DFT results

Compound & Symmetry & Case & Theory & Remark & Result \\
\hline
C2HO2 & P21/m & N substituting for O (site 4 of 4), 1 in 16 & vdW-DF & - & net magnetic moment of the simulation cell (spin only) 0.984 Bohr magnetons; highest spin moment of any atom 0.330 Bohr magnetons \\
Ge2BiInTe5 & P3m1 & silicon atom occupying an indium lattice site (Si_In), 1-in-4 replacement & r²SCAN+rVV10 & - & lattice parameter a 4.199 Å; lattice constant c 17.64 Å; average distance from the impurity site to the 6 nearest atoms 2.930 Å; volume change per atom -0.886 % \\
K3Ag2F7 & Ccce & Cu substituting for Ag, 1 in 4 & DFT-PBEsol & doubtful & net magnetic moment of the simulation cell (spin only) 0.742 Bohr magnetons; highest spin moment of any atom 0.720 Bohr magnetons \\
ilmenite TiNiO3 & R-3 & tungsten atom occupying a titanium lattice site (W_Ti), 1-in-8 replacement & DFT-r2SCAN & not the ground state; doubtful & ΔE_sub 4.5 eV \\
Cu2HgI4 & P-42m & neutral H interstitial, 28-atom cell, from the pure elements & BLYP & doubtful: it includes the strain energy of another functional's geometry & formation energy 1.0 eV \\
CdAl2Te4 & P-42m & - & RS-DDH & - & theoretical largest energy gap near the Fermi level 2.331 eV; theoretical E_LUMO − E_HOMO 2.331 eV \\
NiPd9Ta2 & P4/mmm & neutral nickel-site vacancy (V_Ni), 48 atoms per supercell & optPBE-vdW & doubtful & net magnetic moment of the simulation cell (spin only) 2.182 Bohr magnetons \\
ZnLiFrPo2 (100) surface & I-4m2 & film thickness 4.6 Å & HISS & - & theoretical min. direct gap 2.228 eV \\
TaZrK2O6 & Fm-3m & niobium atom occupying a zirconium lattice site (Nb_Zr), 1-in-4 replacement & SevenNet-0 (machine-learned potential) & - & ΔE_sub -0.4 eV \\
Fe4Ca4P4C3N & I4mm & - & DFT-r2SCAN & - & density 4.048 g/cm^3; mean distance to the closest neighbouring atom 2.029 Å; lattice parameter a 5.132 Å; lattice constant c 17.37 Å; mean shortest distance from N to any other atom 1.625 Å; mean shortest distance from C to any other atom 1.675 Å \\
Mg2ScCu9 & C2/m & neutral Cu-on-Mg antisite, 36-atom cell & DFT-r2SCAN & - & electronic density of states near the Fermi level (within about 0.4 eV) 0.444 states/eV per atom \\
AlAuS2 (101) surface & P4_2/m & film thickness 4.2 Å & mTASK & - & electron affinity χ 3.0 eV \\